DFT results

At the AM05 level, Sn3TiO8 in C222, #21 (remark: doubtful: it includes the strain energy of another functional's geometry) shows a formation energy referenced to the I41/amd phases of SnO2 and TiO2 of 15.74 meV per atom.

At the AM05 level, SnTi3O8 in C222, #21 (remark: doubtful: it includes the strain energy of another functional's geometry) shows a formation energy referenced to the I41/amd phases of SnO2 and TiO2 of 20.30 meV per atom.